| Formula | Symmetry | Case | Theory | Remark | Result |
|---|---|---|---|---|---|
| Ti5Co6Cu(0 0 1) surface | Immm | slab thickness = 6.0 Å | r2SCAN | - | workfunction 4.59 eV |
| SrAg2GaSn | I4mm | - | r2SCAN | - | lattice parameter a 4.668 Å; lattice parameter c 10.86 Å |
| CaTi2O4 | Cmcm | Na atom occupying a Ti lattice site, doped with 25% sodium | r2SCAN | - | lattice parameter a 3.002 Å; lattice parameter b 9.964 Å; lattice parameter c 10.45 Å; mean dopant-site bond length (CN = 6) 2.336 Å; relative change in mean atomic volume 4.540 % |
| CdS | Cm | In atom occupying a Cd lattice site (site 6 of 6), 1 of 18 replaced | LDA | doubtful: it includes the strain energy of another functional's geometry | ΔE_sub 0.79 eV |